According to PBE0, the (Zn_Ga–S_O) defect complex in β-Ga2O3 has a binding energy (positive if they attract) (S_O(+2) + Zn_Ga(-1) → S_O–Zn_Ga(+1)) of 1.09 eV and a binding energy (positive if they attract) (S_O(0) + Zn_Ga(-1) → S_O–Zn_Ga(-1)) of 0.26 eV.

According to HSE, the (V_Zr–F_O) defect complex in ordered Hf0.5Zr0.5O2 [Pc] (modeled as an ordered alloy) (remark: F_O–v_Zr can rearrange into a lower defect; v_Zr can rearrange into a lower defect) has a binding energy (positive if they attract) (Fermi level at mid-gap) of 1.58 eV and a binding energy (positive if they attract) (Fermi level at the conduction band's bottom) of 1.00 eV.

According to PBE0, the (Ti_Hf–B_Si) defect complex in zircon-type HfSiO4 (remark: the host may rearrange around B_Si–Ti_Hf(+1)) has a binding energy (positive if they attract) (B_Si(+1) + Ti_Hf(0) → B_Si–Ti_Hf(+1)) of 0.32 eV.

At the HSE level, the (P_Si–Hf_Si) defect complex in beta-Si3N4 [P6_3/m] (remark: some electrons of Hf_Si(-2) may be the host's own) shows a binding energy (positive if they attract) (Hf_Si(-2) + P_Si(-1) → Hf_Si–P_Si(-3)) of 1.35 eV.

According to HSE, the (Ga_Al–Be_Al) defect complex in AlN has a binding energy (positive if they attract) (Fermi level at the valence band's top) of 0.02 eV, a binding energy (positive if they attract) (Fermi level at mid-gap) of 0.03 eV, a binding energy (positive if they attract) (Fermi level at the conduction band's bottom) of 0.03 eV and a binding energy (positive if they attract) (between neutral defects) of 0.02 eV.

According to HSE, the (La_Hf–Al_Hf) defect complex in polar orthorhombic HfO2 [Pca2_1] (remark: the host may rearrange around Al_Hf–La_Hf(+1); the host may rearrange around La_Hf(+1)) has a binding energy (positive if they attract) (Al_Hf(0) + La_Hf(+1) → Al_Hf–La_Hf(+1)) of 1.44 eV.

At the HSE level, the (Sn_Ge–B_Ge) defect complex in Ge shows a binding energy (positive if they attract) (Fermi level at the valence band's top) of 0.14 eV, a binding energy (positive if they attract) (Fermi level at mid-gap) of 0.14 eV, a binding energy (positive if they attract) (Fermi level at the conduction band's bottom) of 0.14 eV and a binding energy (positive if they attract) (between neutral defects) of 0.14 eV.

At the PBE0 level, the (Hf_Al–C_Al) defect complex in α-Al2O3 [R-3c] shows a binding energy (positive if they attract) (C_Al(+1) + Hf_Al(+1) → C_Al–Hf_Al(+2)) of 0.71 eV.